Computed values

Formula & Symmetry & System & Functional & Remark & E_form [eV] \\
\hline
monoclinic indium gallium aluminum antimonide In3Ga2AlSb6 & No. 3 & neutral Al-on-Ga antisite defect (Al_{Ga}), 24-atom cell, from the pure elements & TM & doubtful: it includes the strain energy of another functional's geometry & 0.05 \\